Calculated properties

NiCrO4 (space group Cmcm)
functional: PBE
largest local magnetic moment (spin contribution): 1.483 μB